Simulation summary

Compound & Symmetry & Method & Remark & Energy of CH4's fragments side by side by a learned potential, which relaxed the structures [eV] \\
\hline
(101)-oriented marcasite-type RuP$_2$ surface & - & PET-MAD, on structures that it relaxed and DFT didn't & on (101), nearest to P and Ru & 0.68 \\
(110)-oriented LaIrGe$_2$ surface & Cmcm, no. 63 & PET-MAD, on structures that it relaxed and DFT didn't & on (110), nearest to Ge and La & 0.26 \\
Ga$_{4}$Ir$_{2}$ScEr(001) slab & No. 38 & PET-MAD, on structures that it relaxed and DFT didn't & on the Sc side of (001), nearest to Ir and Sc & -0.08 \\
(210)-oriented ScPtZn surface & Pnma, no. 62 & PET-MAD, on structures that it relaxed and DFT didn't & on (210), nearest to Pt and Sc & -0.03 \\
(210)-oriented LaIrZn surface & Pnma, no. 62 & PET-MAD, on structures that it relaxed and DFT didn't & on (210), nearest to Ir and La & 0.10 \\